DFT (PBEsol) predicts that polar orthorhombic (Pca21) Hf₀.₇₅Zr₀.₂₅O₂ with Si on 6.25% of the cation sites (zero external stress, one Hf₂₃Zr₇Si₂O₆₄ SQS supercell, one domain, index 1 for the long axis and 3 for the polar axis, pointing along P relative to fluorite) (remark: not checked against measurements) has a stiffness tensor element c44 of 79 GPa, a stiffness tensor element c55 of 45 GPa and a stiffness tensor element c66 of 96 GPa.
r2SCAN+rVV10 gives Hf₀.₅Zr₀.₅O₂ (polar orthorhombic, No. 29) doped with Ge and Ce on 3.12% and 3.12% of the cation sites respectively (zero external stress, one Hf₁₅Zr₁₅GeCeO₆₄ SQS supercell, one domain, index 1 for the long axis and 3 for the polar axis, pointing along P relative to fluorite) (remark: not checked against measurements) a stiffness tensor element c44 of 88 GPa, a stiffness tensor element c55 of 84 GPa and a stiffness tensor element c66 of 122 GPa.
r2SCAN+rVV10 predicts that HfO₂ (polar orthorhombic, No. 29) doped with Y and P on 3.12% and 3.12% of the cation sites respectively (zero external stress, one Hf₃₀YPO₆₄ SQS supercell, one domain, index 1 for the long axis and 3 for the polar axis, pointing along P relative to fluorite) (remark: not checked against measurements) has a stiffness tensor element c44 of 91 GPa, a stiffness tensor element c55 of 85 GPa and a stiffness tensor element c66 of 125 GPa.
HSE06 hybrid DFT predicts that HfO₂ (polar orthorhombic, No. 29) doped with Sr and Mo on 6.25% and 6.25% of the cation sites respectively (zero external stress, one Hf₂₈Sr₂Mo₂O₆₄ SQS supercell, one domain, index 1 for the long axis and 3 for the polar axis, pointing along P relative to fluorite) (remark: not checked against measurements) has a stiffness tensor element c44 of 77 GPa, a stiffness tensor element c55 of 51 GPa and a stiffness tensor element c66 of 93 GPa.
DFT-LDA gives HfO₂ (polar orthorhombic, No. 29) doped with La and P on 3.12% and 3.12% of the cation sites respectively (zero external stress, one Hf₃₀LaPO₆₄ SQS supercell, one domain, index 1 for the long axis and 3 for the polar axis, pointing along P relative to fluorite) (remark: not checked against measurements) a stiffness tensor element c44 of 89 GPa, a stiffness tensor element c55 of 87 GPa and a stiffness tensor element c66 of 124 GPa.
DFT (PBEsol) gives HfO₂ (polar orthorhombic, No. 29) doped with Mg and Nb on 3.12% and 6.25% of the cation sites respectively (zero external stress, one Hf₂₉Nb₂MgO₆₄ SQS supercell, one domain, index 1 for the long axis and 3 for the polar axis, pointing along P relative to fluorite) (remark: not checked against measurements) a stiffness tensor element c44 of 88 GPa, a stiffness tensor element c55 of 88 GPa and a stiffness tensor element c66 of 128 GPa.
DFT (PBEsol) gives HfO₂ (polar orthorhombic, No. 29) doped with Sr and Mo on 3.12% and 3.12% of the cation sites respectively (zero external stress, one Hf₃₀SrMoO₆₄ SQS supercell, one domain, index 1 for the long axis and 3 for the polar axis, pointing along P relative to fluorite) (remark: not checked against measurements) a stiffness tensor element c44 of 85 GPa, a stiffness tensor element c55 of 83 GPa and a stiffness tensor element c66 of 123 GPa.
DFT-LDA predicts that N-doped Pca2₁ Hf₀.₅Zr₀.₅O₂ with N substituting on 3.12% of the anion sublattice and compensating O vacancies on 1.56% of O sites ((111) film, 0% biaxial strain, Hf₁₆Zr₁₆O₆₁N₂ SQS cell, single domain, axis 1 = long axis, axis 3 ∥ P (fluorite reference)) (remark: not checked against measurements) has a stiffness tensor element c44 of 86 GPa, a stiffness tensor element c55 of 91 GPa and a stiffness tensor element c66 of 125 GPa.
DFT (PBEsol) predicts that La,Cl-codoped polar orthorhombic Hf₀.₅Zr₀.₅O₂ (Pca2₁) with La on 6.25% of cation sites and Cl on 3.12% of anion sites (zero external stress, one Hf₁₅Zr₁₅La₂O₆₂Cl₂ SQS supercell, one domain, index 1 for the long axis and 3 for the polar axis, pointing along P relative to fluorite) (remark: not checked against measurements) has a stiffness tensor element c44 of 74 GPa, a stiffness tensor element c55 of 81 GPa and a stiffness tensor element c66 of 113 GPa.
DFT (PBEsol) predicts that polar orthorhombic (Pca21) HfO2 with Mg on 6.25% of the cation sites and W on 6.25% of the cation sites (stress-free, one quasi-random Hf28Mg2W2O64 cell, single domain, axis 1 the long one and 3 along the polarization as counted from fluorite) (remark: not checked against measurements) has a stiffness tensor element c44 of 84 GPa, a stiffness tensor element c55 of 82 GPa and a stiffness tensor element c66 of 118 GPa.
HSE06 hybrid DFT gives polar orthorhombic (Pca21) HfO2 with C on 1.56% of the anion sites and compensating vacancies on 1.56% of the O sites (stress-free, Hf32CO62 cell, single domain, axis 1 the long one and 3 along the polarization as counted from fluorite) (remark: not checked against measurements) a stiffness tensor element c44 of 91 GPa, a stiffness tensor element c55 of 81 GPa and a stiffness tensor element c66 of 118 GPa.
DFT (PBEsol) gives polar orthorhombic (Pca21) ZrO2 with Ga on 12.5% of the cation sites and compensating vacancies on 3.12% of the O sites ((111) film at 0% biaxial strain, one quasi-random Zr28Ga4O62 cell, single domain, axis 1 the long one and 3 along the polarization as counted from fluorite) (remark: not checked against measurements; the polar phase is strongly distorted) a stiffness tensor element c44 of 59 GPa, a stiffness tensor element c55 of 48 GPa and a stiffness tensor element c66 of 65 GPa.
r2SCAN+rVV10 predicts that polar orthorhombic (Pca21) Hf0.75Zr0.25O2 with Ti on 3.12% of the cation sites (stress-free, one quasi-random Hf23Zr8TiO64 cell, single domain, axis 1 the long one and 3 along the polarization as counted from fluorite) (remark: not checked against measurements) has a stiffness tensor element c44 of 95 GPa, a stiffness tensor element c55 of 94 GPa and a stiffness tensor element c66 of 136 GPa.
r2SCAN meta-GGA gives HfO₂ (polar orthorhombic, No. 29) doped with La and V on 6.25% and 6.25% of the cation sites respectively (zero external stress, one Hf₂₈La₂V₂O₆₄ SQS supercell, one domain, index 1 for the long axis and 3 for the polar axis, pointing along P relative to fluorite) (remark: not checked against measurements) a stiffness tensor element c44 of 73 GPa, a stiffness tensor element c55 of 50 GPa and a stiffness tensor element c66 of 70 GPa.
r2SCAN+rVV10 predicts that Y-doped polar orthorhombic HfO₂ (Pca2₁) with Y on 12.5% of cation sites and charge-compensating vacancies on 3.12% of O sites ((111) film, -2% biaxial strain, Hf₂₈Y₄O₆₂ SQS cell, single domain, axis 1 = long axis, axis 3 ∥ P (fluorite reference)) (remark: not checked against measurements) has a stiffness tensor element c44 of 83 GPa, a stiffness tensor element c55 of 77 GPa and a stiffness tensor element c66 of 111 GPa.
DFT (PBEsol) gives La,H-codoped polar orthorhombic HfO₂ (Pca2₁) with La on 6.25% of cation sites and H on 3.12% of anion sites (zero external stress, one Hf₃₀La₂O₆₂H₂ SQS supercell, one domain, index 1 for the long axis and 3 for the polar axis, pointing along P relative to fluorite) (remark: not checked against measurements) a stiffness tensor element c44 of 88 GPa, a stiffness tensor element c55 of 83 GPa and a stiffness tensor element c66 of 119 GPa.
r2SCAN+rVV10 gives Hf₀.₅Zr₀.₅O₂ (polar orthorhombic, No. 29) doped with Y and Mo on 12.5% and 6.25% of the cation sites respectively (zero external stress, one Hf₁₃Zr₁₃Y₄Mo₂O₆₄ SQS supercell, one domain, index 1 for the long axis and 3 for the polar axis, pointing along P relative to fluorite) (remark: not checked against measurements) a stiffness tensor element c44 of 81 GPa, a stiffness tensor element c55 of 72 GPa and a stiffness tensor element c66 of 110 GPa.
r2SCAN+rVV10 predicts that polar orthorhombic (Pca21) Hf₀.₂₅Zr₀.₇₅O₂ with Ti on 3.12% of the cation sites (zero external stress, one Zr₂₄Hf₇TiO₆₄ SQS supercell, one domain, index 1 for the long axis and 3 for the polar axis, pointing along P relative to fluorite) (remark: not checked against measurements) has a stiffness tensor element c44 of 89 GPa, a stiffness tensor element c55 of 87 GPa and a stiffness tensor element c66 of 128 GPa.